crystal, symmetry, system, method, remark, result, measured
CoCu₃, C2/c, -, MACE-MPA-0 (machine-learned potential), -, E_f 0.12 eV atom⁻¹, -
CsCdBr₃, P6₃/mmc, "Al_Cd defect, substitution level 1/6", PBEsol, -, a-axis length 7.569 Å; unit-cell parameter c 6.697 Å; avg. dopant–NN distance (6 neighbors) 2.538 Å; volume change per atom -1.410 %, -
InGaPAs(112̄0), P3m1, 8.1 Å thin film, PBEsol, -, conduction band minimum below the vacuum level 3.82 eV, -
Bi₂SeSCl₂, Pmc2₁, -, GLLB-SC, -, conduction-band effective mass 0.70 m_e, -
MgAg3, I4/mmm, "(100) surface, 8.1 Å film", PBE, -, WF 4.09 eV, -
wurtzite GaN, P63mc, "(10-10) surface, 5.5 Å film", PBEsol, -, calculated electronic band gap 1.92 eV, "bulk GaN (2H, P63mc): band gap 3.39 eV (300 K)"
Pt3SSe5, Cm, -, PBE+D3(BJ), -, mean interlayer spacing ⟨d⟩ 4.807 Å, -
Ga₄PAs₂Sb, R3m, -, PET-MAD-S 1.6 (machine-learned potential), -, E_f -0.37 eV atom⁻¹, -
Y₂BNBr₂, -, "C_N defect in a sheet, substitution level 1/4", PBE, -, a-axis length 3.831 Å; cell length b 7.031 Å; distance between the outermost atomic planes 6.793 Å; mean shortest interatomic distance from the doping site 1.426 Å; change in the in-plane area per atom -1.190 %, -
SnGeSi, P3m1, "neutral Ge vacancy (next to 4 Sn), 24-atom cell, from the pure elements", PET-OMAD-S (machine-learned potential), -, defect formation energy 1.11 eV, -
IrAl3, C2/m, "(010) surface, 7.3 Å film", LDA, doubtful: it includes the strain energy of another functional's geometry, surface energy γ 1.92 J m-2, -
Zr₂SiGe(010), P2₁/m, 5.8 Å thin film, r2SCAN, -, electronic DOS in a window of about ±0.2 eV centered on the Fermi energy 0.350 states/eV per atom, -
SnSi2Ge3, P3m1, "(11-20) surface, 6.1 Å film, hydrogen-capped", PET-OMAD-S (machine-learned potential), -, surface formation energy with respect to the bulk and H₂ molecules 0.241 J m-2, -
MnS(110), Fm3̄m, 6.8 Å thin film, PBEsol, -, WF 4.01 eV, -
YB₄, P4/mbm, "F_B defect (site 2 of 3), substitution level 1/32", LDA, -, a-axis length 7.051 Å; unit-cell parameter c 3.993 Å; avg. dopant–NN distance (5 neighbors) 2.072 Å; volume change per atom 1.908 %, -
β-NaBH₄(001), P4₂/nmc, 11.6 Å thin film, HSE06, -, ionization energy 7.70 eV, -